Simulation summary

r2SCAN+rVV10 predicts that PbN2H6F2 (#12) has an occupation n_6s per Pb atom of 1.9, a mean energy of the filled lead 6s states measured from the valence band edge of -5.42 eV, an occupation n_6p per Pb atom of 0.8, a mean energy of the filled lead 6p states measured from the valence band edge of -3.44 eV, an occupation n_2p per N atom of 4.3 and a mean energy of the filled nitrogen 2p states measured from the valence band edge of -4.95 eV.